crystal, space group, case, theory, result
orthorhombic Cd₃HgS₄ (cadmium mercury sulfide), "Cmmm, #65", -, r²SCAN, min. optical phonon freq. at Γ (imag. as negative) -127.5 cm^-1
monoclinic SrHfV₂O₈ (strontium hafnium vanadium oxide), "C2/m, #12", "uniaxially strained by +1.5% along [001], zero transverse strain", r²SCAN, "min. optical phonon freq. at Γ (imag. as negative) 36.03 cm^-1; relative permittivity εr (electronic contribution, averaged over directions) 3.573; polarization-averaged long-wavelength refractive index 1.890"